Ti(NMe2)4 adsorbed on bare Mo(110), coverage 0.89 per nm², intact by r2SCAN+rVV10 (remark: this method missed its lab check) → adsorption energy E_ads (negative = exothermic) -3.53 eV